Computed values

W_Ti in C49-TiSi₂(021) (Si termination, site depth 1.3 Å), axes labelled so that a < c < b
functional: rev-vdW-DF2
remark: this method missed its lab check on pure metals; the real surface would probably be partly covered by its own adatoms
formation energy of substitutional W on the Ti site (referenced to the elemental solids): 1.30 eV
segregation energy E_seg with respect to the same type of site at a depth of 4.5 Å (negative if this site is favoured): -0.25 eV

wurtzite Zn0.67Mg0.33O with Na on 8.33% of the cation sites and compensating vacancies on 4.17% of the O sites, stress-free, one quasi-random Zn28Mg16Na4O46 cell, single domain
functional: HSE06
remark: the same calculation in r2SCAN+rVV10 missed its lab check
piezoelectric strain constant d33: 14.4 pm/V
piezoelectric strain constant d31: -6.1 pm/V
piezoelectric strain constant d15: -10.4 pm/V
thin-film piezoelectric coefficient d33,f along c, substrate-clamped: 8.17 pm/V

first intermediate in the aqueous cleavage of the Si-C bond of Si(OH)F2-CH3 (a cluster model of a low-k organosilicate) by F⁻ with NH4⁺, 3 further explicit waters, etchant at 1 mol/L, its parts already together, associative path; at this point: adduct
functional: ωB97M-V/SMD//B3LYP-D4
Wiberg index of the scissile Si–C bond to the leaving group: 0.79
partial charge on the central Si from IAO population analysis: 1.89 e
IAO charge on the leaving C: -0.93 e

amorphous In-Ga-Zn-O (In:Ga:Zn = 2:1:2), O atom (bonded to 3 In and 1 Zn; 3.18 Å from the defect) at an O vacancy holding one H (charge +1; as H on metal; the missing O was bonded to 1 In and 3 Zn; nearest metals Zn at 1.9 Å, Zn at 2.3 Å, Zn at 2.5 Å, In at 2.8 Å and Zn at 3.8 Å)
functional: r2SCAN
remark: such values missed their lab check; a learned potential made the glass
¹⁷O C_Q: 2.14 MHz
asymmetry parameter η of the electric field gradient tensor: 0.57

single Al adatom at an Co-substituted B-type step of Al(111), with every second edge atom replaced by Co
functional: RPBE
remark: the same calculation in r2SCAN+rVV10 missed its lab check on metal adatoms; the adatom is metastable, as it's lower once it enters or rearranges the surface; the adatom is partly embedded, or the surface buckles under it; the clean slab's structure differs between functionals; the added element's arrangement is assumed
energy change on adsorbing a free atom at the step's foot (negative if bound): -3.306 eV

the aqueous cleavage of the Si-O bond of Si(OH)3-OAl(OH)3⁻ (a cluster model of a silicate of Al) by HF with H3O⁺, 3 further explicit waters, etchant at 1 mol/L, its parts already together, associative path
functional: LC-ωPBE-D3(BJ)/SMD//B3LYP-D4
remark: this method missed its lab check; includes the metal's uptake of water; the metal may hold too few waters; forms with a further bridge, which can be much lower, were left out
ΔG of adduct intermediate IM4 with respect to the separate reactants at 25 °C: -18.6 kJ mol⁻¹
ΔGPC relative to isolated reactants (T = 25 °C): -31.0 kJ mol⁻¹

hafnium(IV) silicate (HfSiO₄) (I4₁/amd), P–Ti complex (P_Si–Ti_Hf), charge 0, spin 1/2, about C2v symmetry, nucleus: O with 1 Si at 1.63 Å, 1 Ti at 2.10 Å and 1 Hf at 2.25 Å, 2.1 Å from the atom with the most spin, mean of 2 alike
functional: HSE06
¹⁷O HFC principal value Aii (lowest in magnitude): 4.51 MHz
¹⁷O principal hyperfine coupling constant (middle by magnitude): 4.91 MHz
¹⁷O A-tensor eigenvalue of largest magnitude: 5.17 MHz
core spin-polarisation contribution to A_iso(¹⁷O): -0.73 MHz

F diffusion along the Rh(111)/N-terminated WC-type TaN(0001) coincidence interface, 16:13 coincidence cell, rotation angle 13.9°, TaN strained by 1.5% and 1.5%
functional: r2SCAN
remark: this method missed its lab check; an idealized interface; some host atoms leave their sites in the lowest form; the defect probably lies lower away from the interface
ΔE(F_i) relative to the most stable F state there: 2.30 eV

baddeleyite-type hafnium(IV) oxide, W–O complex (W_Hf–Oᵢ), charge +1, spin 1/2, about C1 symmetry, nucleus: O with 3 Hf at 2.05 to 2.11 Å, 4.35 Å from the atom with the most spin
functional: DD-PBE0 on HSE06 geometries
remark: this charge is never the stable one
isotropic hyperfine interaction with the oxygen-17 nucleus: -5.19 MHz
anisotropic ¹⁷O hyperfine coupling constant b (A∥ = a + 2b): -3.01 MHz
Voronoi spin population of the atom: 0.016 electrons

non-crystalline In-Zn oxide of metal composition In:Zn = 1:1, O atom (bonded to 4 Zn; 3.40 Å from the defect) at an O vacancy with one H 2.3 Å away (charge -1; as H on metal; the missing O was bonded to 1 In and 3 Zn; the metals nearest to the vacant site are In at 1.9 Å, Zn at 2.0 Å, Zn at 2.2 Å, Zn at 2.2 Å and In at 3.0 Å)
functional: r2SCAN
remark: such values missed their lab check; a learned potential made the glass; it may ionize in a larger cell; metals trap two of the electrons, and in HSE06 such forms are almost never as stable as charge +1
¹⁷O C_Q: 2.92 MHz
asymmetry parameter η of the electric field gradient tensor: 0.19

In–O bond cleavage in the indium silicate cluster model [In(OH)₃–OSi(OH)₃]⁻ by aqueous HCl, 1 M preassembled etchant plus 3 more explicit water molecules, initial binding of the incoming ligand at the metal, not the lowest channel identified
functional: ωB97M-V/SMD//B3LYP-D4
remark: this method missed its lab check; the metal has fewer neighbors than in many solids, so may react far more easily than its film; the metal may hold too few waters; ωB97M-V's barriers on metals are below measured ones; forms with a further bridge, which can be much lower, were left out
largest free energy barrier at 25 °C measured from the reactants or any preceding minimum: 33.1 kJ mol⁻¹

lone Ti ad-atom directly on NiAl(110), with no layer in between, without surface reaction
functional: RPBE
remark: the same calculation in r2SCAN+rVV10 missed its lab check
binding energy relative to the free atom (positive = bound): 3.59 eV

CH₃C(O)CHCCH₂ on η2-CuAl(001) with mixed Al/Cu termination (cell axes ordered b < c < a)
functional: r2SCAN+rVV10//rev-vdW-DF2
remark: the same calculation in rev-vdW-DF2 missed its lab check on binding energies
harmonic ΔG_ads at 200 °C, 10 Pa: -1.94 eV
harmonic ΔG_ads at 300 °C, 10 Pa: -1.63 eV
harmonic ΔG_ads at 400 °C, 10 Pa: -1.33 eV

adsorbate-free Cu(111), Cl atom (bonded to Ta, and to Cu of the surface; one of 4 alike) of intact adsorbed TaCl5, adsorbate coverage of 1.14 per nm²
functional: r2SCAN ΔSCF on r2SCAN+rVV10 geometries
remark: not checked against measurements
ΔEB(Cl 2p3/2) + Φ(adsorbate-free surface), relative to the average over 5 Cl bonded to Ta in gaseous TaCl₅: -2.39 eV
initial-state part of the Cl 2p3/2 shift (relative to Cl bonded to Ta in gaseous TaCl5, a mean over 5 such atoms, after adding the adsorbate-free surface's work function): 0.14 eV
final-state (screening) part of the Cl 2p3/2 shift (relative to Cl bonded to Ta in gaseous TaCl5, a mean over 5 such atoms, after adding the adsorbate-free surface's work function): -2.53 eV

beta-gallium sesquioxide, vanadium atom occupying a Ga lattice site, Ga site with O coordination number 4 and average bond distance 1.84 Å, supercell moment 0 μB for charge +2, 1 μB for charge +1, metastable atomic arrangement for charge +1
functional: DD-r2SCAN + one-dimensional multiphonon theory with HSE06 coupling
remark: the host also self-traps holes; the repulsion is overstated; such values missed their lab check badly, and real capture can be far faster
hole-capture cross section of the +1 charge state at 300 K, direct multiphonon process: 8.8e-23 cm²

reaction of WH(CH₃)₅ with H₂ to form WH₂(CH₃)₄ and CH₄ in the gas phase
functional: ωB97M-V//ωB97X-D3(BJ)
remark: this method missed its lab check on transition metals' reaction enthalpies
H(products) − H(reactants) at 298 K: -65.6 kJ mol⁻¹
ΔrG(100 °C, 1 bar): -76.8 kJ mol⁻¹
ΔrG(200 °C, 1 bar): -79.1 kJ mol⁻¹
ΔrG(300 °C, 1 bar): -80.9 kJ mol⁻¹
ΔrG(400 °C, 1 bar): -82.4 kJ mol⁻¹

zinc-blende GaAs (F-43m), As on Ga's site next to a vacancy of Ga, net spin 1 μB at charge 0 and 0 μB at charge -1
functional: DD-r2SCAN
remark: from an extrapolated curve; such values missed their lab check
Franck–Condon shift dFC in charge state 0, from the geometry of charge state -1: 0.12 eV
electron–phonon coupling strength (Huang–Rhys factor) in charge state 0, from the geometry of charge state -1: 9.9

bixbyite In2O3 (Ia-3), Se on O's site, charge +4, Se relaxed off the site, like an interstitial beside a vacancy, no free-carrier scattering, 1e20 defects/cm³
functional: PBEsol (partly with r2SCAN force constants) + T-matrix and Boltzmann transport
remark: the same calculation in r2SCAN missed its lab check on dopants that give free carriers; the defect's scattering is probably a little low
reduction in lattice thermal conductivity at 300 K: 45 %
Δ(1/κ) at 300 K: 63 m K/kW

magnesium monoxide (MgO), Co atom occupying a Mg lattice site, charge 0, spin 3/2, about D2h symmetry, nucleus: O with 5 Mg at 2.09 to 2.10 Å and 1 Co at 2.12 Å, 2.12 Å from the atom with the most spin, mean of 2 alike
functional: HSE06
¹⁷O HFC principal value Aii (lowest in magnitude): -7.55 MHz
¹⁷O principal hyperfine coupling constant (middle by magnitude): -9.95 MHz
¹⁷O A-tensor eigenvalue of largest magnitude: -16.3 MHz
core spin-polarisation contribution to A_iso(¹⁷O): 2.04 MHz

6.25 cat% La-doped polar orthorhombic HfO₂ (Pca21) with charge-compensating vacancies on 1.56% of the oxygen sites and dopants sequentially filling neighboring cation layers perpendicular to the c axis, fully relaxed Hf₃₀La₂O₆₃ supercell
functional: HSE06
remark: not checked against measurements
theoretical VBM–CBM gap (counting any defect levels): 4.80 eV

(Ge)(O)(Si)Si dangling-bond center, with the DB on the central Si, near the SiO₂/Si₀.₅Ge₀.₅(001) interface (Si₀.₅Ge₀.₅ coherently strained to Si), 0.7 Å into the Si0.5Ge0.5 from interface 2, total charge 0, reaction: Si-H + H2O → Si-OH + H2
functional: r2SCAN+rVV10
remark: one path at one site in one model; an end point may not be fully relaxed; not checked against measurements
energy of the reaction's starting structure, taking the isolated uncharged passivated site plus H₂O in vacuum as zero: -0.05 eV
saddle-point energy measured from the neutral passivated site and a gas-phase H₂O molecule at infinite separation: 1.45 eV
FS energy vs. lone neutral passivated center and H₂O(g): 0.02 eV

amorphous In-Ga-Zn-O (In:Ga:Zn = 3:2:1), O atom (bonded to 3 Ga at 1.88 to 1.96 Å), defect-free, melt-quenched sample 6
functional: r2SCAN
remark: such values missed their lab check; a learned potential made the glass
¹⁷O C_Q: 6.12 MHz
asymmetry parameter η of the electric field gradient tensor: 0.19

Mg migration along the Ti-terminated Cu(111)/TiN(111) coincidence interface, 4:3 coincidence cell, rotation angle 30°, TiN strained by -2.4% and -2.4%
functional: RPBE
remark: the same calculation in r2SCAN missed its lab check; an idealized interface
relative energy of substitutional Mg, referenced to the most stable Mg state there: 0.00 eV
energy of the Mg–vacancy complex on Cu sites above the most stable Mg configuration there: 0.70 eV

amorphous In-Ga-Zn-O (In:Ga:Zn = 5:1:3), H atom (neighbours Zn at 1.70 Å (which has 3 O), In at 1.89 Å (5 O); nearest O at 2.48 and 2.53 Å) at interstitial H (charge -1; as H on metal; nearest metals Zn at 1.7 Å, In at 1.9 Å, Zn at 2.5 Å, Ga at 2.9 Å and In at 3.2 Å)
functional: r2SCAN
remark: such values missed their lab check, which had only other elements; a learned potential made the glass; usually not the lowest form at this charge
²H NMR quadrupolar coupling parameter C_Q: 0.042 MHz
asymmetry parameter η of the electric field gradient tensor: 0.60